Calculated properties

Task: estimate the result of a mean-field microkinetic model on RPBE//rev-vdW-DF2 (worse than guessing on published processes) for Cu(111) surface under thermal ALD of Cu with [CuI]3 and SiH$_4$ supplied in turn (doses: 10 Pa for 2 s then 100 Pa for 10 s, with 5 s purges) (remark: this model missed its lab check; growth may be false or begin too cold, as the functionals may put it too far downhill; no growth of Cu, with solid Cu15Si4 favoured).
Answer: net growth per cycle (GPC) of Cu at 100 °C 0.017 atoms/nm² and net growth per cycle (GPC) of Cu at 200 °C 0.045 atoms/nm²